Simulation summary

| Formula | Space group | System | Functional | Remark | Result |
|---|---|---|---|---|---|
| diamond cubic Si | Fd-3m | Al on Si's site next to interstitial Cr, in its lowest form at each charge | DFT-r2SCAN | - | relaxation volume (charge 0) 11.4 Å³; slope of the formation energy with tensile biaxial strain in the (001) plane (charge 0) -88 meV/%; slope of the formation energy with tensile strain under uniaxial stress along [110] (charge 0, minimum over orientations) -48 meV/%; slope of the formation energy with tensile strain under uniaxial stress along [110] (charge 0, maximum over orientations) -34 meV/% |
| amorphous HfO2 film on amorphous In3GaZn2O8 | - | In atom (bonded to 3 O at 2.15 to 2.45 Å; 1.6 Å from the defect's centre; 0.5 Å into the amorphous In3GaZn2O8 from the interface) at an O vacancy (charge 0; 0.7 Å into the amorphous In3GaZn2O8 from the interface) in a stack | HSE06 ΔSCF | atoms' shifts narrowly missed their lab check; one small model of the interface | core-level In 3d binding-energy shift (relative to the mean line inside the amorphous In3GaZn2O8 without the defect) -0.16 eV |